HSE06 hybrid DFT predicts that ordered MgAl0.5In1.5Se4 (R-3m, rhombohedral) has a hole mass (harmonic mean over directions) of 0.584 m_e and an energy of mixing from MgAl2Se4 and MgIn2Se4 in the Fd-3m structure of 10.59 meV/atom.

HLE17 predicts that Pb3Sn2S4Se (R3m, rhombohedral) (remark: doubtful) has a hole mass (harmonic mean over directions) of 0.177 m_e.